MACE-MPA-0 (machine-learned potential) run on BaAg2ZrO4 (C2/m) finished: V/N = 18.9 Å^3/atom
r²SCAN run on Ge4SSeTe2 (Pm) (remark: doubtful: it includes the strain energy of another functional's geometry) finished: ΔE_f = -0.09 eV per atom
PBEsol+D3 run on KRbSn2O3 (R-3m), In substituting for Sn, 1 in 8 (remark: doubtful: it includes the strain energy of another functional's geometry) finished: energy of substitution = 0.99 eV
HSE06 run on ordered Ga0.5Al0.5As (R3m), (11-20) face, 8.0 Å film finished: E_vac − E_VBM = 5.60 eV
optB88-vdW run on 6H-zinc sulfide, neutral zinc self-interstitial, 36-atom cell finished: computed widest DOS gap near the Fermi level E_F = 1.286 eV, computed ε(lowest unoccupied) − ε(highest occupied) = 0.886 eV; vs measured: undoped ZnS (6H, P63mc): band gap = 3.84 eV
LDA run on Al2SbBi (R3m), selenium on the antimony site, 1 in 7 finished: lattice constant a = 4.373 Å, lattice constant c = 21.35 Å, average nearest-neighbor distance at the 4-coordinate dopant site = 2.595 Å, relative change in mean atomic volume = -0.574 %
PBE run on TaVSe8 (P422) finished: V/N = 22.5 Å^3/atom
PBE run on SnGeSb4Te4Se4, freestanding sheet (remark: doubtful: it includes the strain energy of another functional's geometry) finished: ΔE_f = -0.18 eV per atom
HSE03 run on TiSnO4 (I-4m2), (1 0 0) face, 7.6 Å film finished: EA = 3.82 eV
PBE run on ordered Mg0.5Zn0.5O (P3m1), (11-20) face, 8.2 Å film finished: E_vac − E_VBM = 5.49 eV
LDA run on hexagonal diamond tin, (10-10) face, 8.0 Å film, hydrogen-capped finished: EA = 3.98 eV
PBE+D3(BJ) run on HfNbS4 (P-3m1), neutral lithium at an interstitial site, 24-atom cell, from the pure elements finished: defect formation enthalpy ΔH_f = -1.99 eV